| Crystal | Symmetry | System | Method | Remark | Result |
|---|---|---|---|---|---|
| amorphous In-Ga oxide (In:Ga = 1:5) | - | In atom (bonded to 4 O at 2.01 to 2.07 Å), defect-free, quenched sample 7 | LAK on r2SCAN geometries | such values missed their lab check, which had only other elements; a learned potential made the glass; the sign means little, as η is near 1 | quadrupole coupling constant C_Q of ¹¹⁵In 297 MHz |
| atomic F coadsorbed with 3.9 preadsorbed N atoms per nm² on Ir(111) | - | 1.03 nm² surface supercell | rev-vdW-DF2 | this method missed its lab check on clean surfaces | E_ad (negative = bound) -3.64 eV; E_ads − E_ads(clean surface), positive if weaker 0.00 eV |
| α-cristobalite SiO2(101) with 4.9 single silanols per nm², after adding 2.5 HF per nm² | - | one impact of a neutral 25 eV Ar atom, incident along the normal, on a line that passes 1.30 Å from O 1.1 Å below the top and 0.26 Å from Si 2.1 Å below the top, slab at 0 K | r2SCAN molecular dynamics | one trajectory, not a mean | total kinetic energy of the atoms remaining at the end of the 244 fs trajectory 6.26 eV; potential energy change at the end of the simulation (244 fs) 5.59 eV; final energy loss to the surrounding solid through damping after 244 fs 11.33 eV |
| hydroxylated m-HfO₂(1̄11) (2.3 terminal OH and 2.3 μ-OH per nm²) | - | band of the umbrella of CH3 bonded to C (one mode per cell) at the reacting site after the step O-H* + Si(nPr)Cl3 → O-Si(nPr)Cl2* + HCl, 1.3 nm² supercell | r2SCAN+rVV10 | such values missed their lab check in r2SCAN+rVV10; the product may have lower forms | harm. freq. 1391 cm⁻¹ |
| polar Pca2_1 Hf₀.₅Zr₀.₅O₂(001) slab between the Ti faces of two TiN(111) electrodes shorted together | - | 8 cation layers thick, ordered alloy, rock-salt TiN strained to match the film, abrupt interfaces, single domain, polarization referenced to cubic fluorite, 1/2 extra O per outermost cation at the top interface, polarization pointing away from that interface | PBEsol on r2SCAN+rVV10 geometries | the same calculation in HSE06 missed its lab check; the film became distorted at an interface | conduction-band offset from the electrode Fermi level (P away from the interface) 0.65 eV; electron barrier height for polarization directed toward the interface 0.32 eV |
| Si (silicon) | #227 | N substituting for Si at the (111) coherent twin boundary, defect charge 0, associated charge carrier included, high-doping limit | r²SCAN | - | Bader charge of N at the site nearest the fault plane -2.13 e; d_min(N–X) at the site nearest the fault plane, X = any neighboring atom 2.025 Å; nitrogen Bader net charge away from the fault (bulk-like site) -2.12 e; shortest bond length of N in the bulk-like region away from the fault 2.011 Å; relaxation volume Ω_rel in the bulk-like region distant from the fault -26.0 Å3 |
| Ru(0001) with a quarter monolayer of atomic oxygen adsorbed at hcp hollows in a (2×2) arrangement | - | surface Ru atom (bonded to 9 Ru, and to Si of the adsorbate; 1.2 Å below the adsorbate-free surface's top heavy atom) beside reacted SiMeCl3 (split into CH3ClSi (on O and Ru) and 2 × Cl (on Ru)), surface coverage 0.99 nm⁻² | PBEsol ΔSCF on r2SCAN+rVV10 geometries | its lab check passed, but had no case like this; other products may be lower | Ru 3d5/2 BE (vs. E_F, one-point calibration to experiment) 279.66 eV; E_B(Ru 3d5/2) − E_B(substrate Ru 3d5/2) -0.33 eV |
| θ-aluminum oxide | - | Hf–N complex (Hf_Al–N_O), charge -1, spin 1/2, on the Al site with 6 O at a mean 1.93 Å and the O site with 4 Al at a mean 1.93 Å, about Cs symmetry, nucleus: Hf with 1 N at 2.02 Å and 5 O at 2.04 to 2.29 Å, part of the defect and with the most spin | r2SCAN on HSE06 geometries | - | N↑ − N↓ in the atom's Voronoi cell 0.360 electrons |
| InF3(01-12) | - | reaction In* + 3 F* + Htfac(g) → In vacancy + InF2(tfac)(g) + HF(g) (tfac = trifluoroacetylacetonate) at a top In atom (originally bonded to 6 F), 1.17 nm² cell | rev-vdW-DF2//r2SCAN+rVV10 | r2SCAN+rVV10 missed its lab check on which materials etch | overall ΔE per removed atom 3.62 eV |
| amorphous Si4O5N2 | - | reaction Si-N + HBr → Si-Br + H-N of one molecule with one Si-N bond, at one 1.75 Å bond picked for a low transition state, with the attacked Si bonded to 2 O and 2 N, and the leaving N to 3 Si at angles of 115° and 129° to the bond | r2SCAN on r2SCAN+rVV10 geometries | barely checked against measurements; a learned potential made the glass; probably about 0.2 eV too low, to judge by coupled cluster on molecules; the attacked bond doesn't fully break | energy of the transition state with respect to the separated reactants (free molecule and glass) 0.27 eV; reaction barrier measured from the molecule's most stable state beside the bond 0.37 eV |
| indium zinc oxide (amorphous, 2 In per 1 Zn) | - | In atom (bonded to 6 O at 2.07 to 2.33 Å), non-defective cell, melt-quench realization 6 | r2SCAN with semicore states | such values missed their lab check, which had only other elements; a learned potential made the glass | quadrupole coupling constant C_Q of ¹¹⁵In 202 MHz |
| the reaction CF3CO* → CCF3* + O* on Rh(100) | - | - | harmonic transition-state theory on RPBE//rev-vdW-DF2 | - | 200 °C forward rate constant, log10(k/s⁻¹) 2.5; 300 °C forward rate constant, log10(k/s⁻¹) 4.4; 400 °C forward rate constant, log10(k/s⁻¹) 5.7; base-10 logarithm of the per-site reverse rate constant in s⁻¹ at 300 °C and unit coverages 2.2 |